DFT results

Calculations on Cd4SeS2Te [Pmm2] with GGA-PBEsol yield a density of 5.424 g/cm³, a mean NN distance of 2.582 Å, an a-axis lattice constant of 4.280 Å, a cell length b of 8.558 Å, a c of 6.021 Å and an average distance between Se and its 4 nearest neighbours of 2.622 Å.

With LDA, we obtain for orthorhombic ordered Y2Se0.5S0.5Te2 [Imm2, #44] a density of 4.949 g/cm³, a mean NN distance of 2.852 Å, an a-axis lattice constant of 4.440 Å, a cell length b of 19.18 Å, a c of 7.698 Å and an average distance between Se and its 3 nearest neighbours of 2.612 Å.

Calculations on monoclinic Be2CaAsP [C2/m, #12] with GGA-PBE yield a density of 3.228 g/cm³, a mean NN distance of 2.390 Å, an a-axis lattice constant of 14.94 Å, a cell length b of 3.809 Å, a c of 6.603 Å and a conventional unit-cell parameter β of 116.1 degrees.

With LDA, we obtain for tetragonal vanadium(IV) oxide [I4_1/amd, #141] a density of 4.464 g/cm³, a mean NN distance of 1.885 Å and an average distance between V and its 6 nearest neighbours of 1.892 Å. Experimentally, VO2 (monoclinic, P21/c) has a density of 4.65 g/cm³ (X-ray density).

With GGA-PBEsol, we obtain for orthorhombic TaSb3O8F4 [Fmmm, #69] a density of 5.259 g/cm³, a mean NN distance of 1.935 Å, an a-axis lattice constant of 7.874 Å, a cell length b of 7.894 Å, a c of 15.24 Å and an average distance between Ta and its 6 nearest neighbours of 1.947 Å.

Calculations on Al3In [I4/mmm] with GGA-PBEsol yield a density of 4.363 g/cm³, an average distance between In and its 12 nearest neighbours of 2.977 Å and an average distance between Al and its 12 nearest neighbours of 2.977 Å.

With GGA-PBEsol, we obtain for orthorhombic Nb2Ta3Si3C2 [Imm2, #44] a density of 9.710 g/cm³, a mean NN distance of 2.328 Å, an a-axis lattice constant of 3.138 Å, a cell length b of 4.849 Å, a c of 18.81 Å and an average distance between C and its 6 nearest neighbours of 2.273 Å.

Calculations on beta-quartz GeO2 [P6222] with GGA-PBEsol yield a density of 3.526 g/cm³ and an a-axis lattice constant of 5.381 Å. In experiments on GeO2 (phase not stated), the density is 4.228 g/cm³ (given as specific gravity).

With GGA-PBE, we obtain for γ-dicobalt silicate a density of 5.133 g/cm³, a mean NN distance of 1.787 Å, an a-axis lattice constant of 8.160 Å and an average distance between Si and its 4 nearest neighbours of 1.661 Å. Experiment gives it a density of 5.17 g/cm³ (spinel) and a = 8.137 Å (spinel).

With GGA-PBE, we obtain for MnCoAs [P-62m] a density of 8.119 g/cm³, a mean NN distance of 2.386 Å, an a-axis lattice constant of 6.109 Å, a c of 3.584 Å and an average distance between As and its 9 nearest neighbours of 2.464 Å.

With r²SCAN, we obtain for monoclinic ordered Sc2.5In0.5YN4 [Pm, #6] a density of 5.259 g/cm³, a mean NN distance of 2.279 Å, an a-axis lattice constant of 5.687 Å, a cell length b of 3.277 Å, a c of 10.83 Å and a conventional unit-cell parameter β of 99.96 degrees.

With GGA-PBE, we obtain for tetragonal TiHf2SiO8 [I-4m2, #119] a density of 6.661 g/cm³, a mean NN distance of 1.792 Å, an a-axis lattice constant of 6.714 Å, a c of 6.203 Å and an average distance between Hf and its 8 nearest neighbours of 2.218 Å.